Computed values

triclinic GaV₃Y₄O₁₂ in P1̄, #2, keeping the Y₄Al₃GaO₁₂ lattice; PBEsol; net magnetic moment μ: 0.30 μB per atom
orthorhombic CuNi₄Nd in Cmmm, #65; PBEsol (remark: doubtful: the run may have ended in a false, metastable or unconverged electronic or spin state); net magnetic moment μ: 0.41 μB per atom